Hf2Ru (space group P4/mmm)
functional: r²SCAN+rVV10
remark: doubtful: it includes the strain energy of another functional's geometry
formation energy: -0.55 eV per atom

Mg2Cd4Se3S2Te (space group Cm)
functional: PBEsol
formation energy: -0.74 eV per atom

(010) brookite TiO₂ surface (space group #61), 13.8 Å film
functional: HSE06
ionization energy: 8.79 eV
expt.: TiO2 (phase not stated): ionisation energy = 7.3 eV

Pt₄Fe (space group #166)
functional: r2SCAN
density of states within about 0.2 eV of the Fermi level: 0.932 states/eV per atom
spin polarisation near the Fermi level: -7.33 %
largest spin moment on one atom: 3.290 μB

Cd₄Pt₂Ba (space group #136), Li substitutional on Cd, 1 in 16
functional: r²SCAN+D3(BJ)
density of states within about 0.4 eV of the Fermi level: 0.353 states/eV per atom

MgLaSb2 (space group P4/nmm), neutral Mg vacancy, 32-atom cell
functional: r2SCAN
mean outward shift of the defect site's first shell of neighbours: -0.079 Å
largest shift of a host atom: 0.200 Å

Y3ScIn4 (space group P4/mmm)
functional: HSE06
remark: doubtful: it includes the strain energy of another functional's geometry
formation energy: -0.56 eV per atom

(001) Ti₅C₄O surface (space group #71), 22.8 Å film
functional: r2SCAN
density of states within about 0.2 eV of the Fermi level: 0.256 states/eV per atom

(100) Ga₃ZnY₄ surface (space group #44), 9.9 Å film
functional: HSE06
remark: doubtful: it includes the strain energy of another functional's geometry
surface energy: 1.27 J/m²

NbTi₃C₂N₂ (space group #160), Si substitutional on C (next to 6 Ti), 1 in 8
functional: r2SCAN
lattice constant a: 3.094 Å
lattice constant c: 30.32 Å
mean distance from the doped site to its 6 nearest neighbours: 2.329 Å
change in volume per atom: 3.423 %

(110) PtTiGe₂ surface (space group #26), 8.9 Å film
functional: r2SCAN
remark: doubtful: the cells may differ in a second way, such as a distortion that only some of them made, so their differences needn't come from the stated change
work function: 4.47 eV

Sr2Ag4Zn3In (space group C222), Hg substituting for Zn (8-fold site), 1 in 9
functional: r2SCAN
substitution energy: -0.27 eV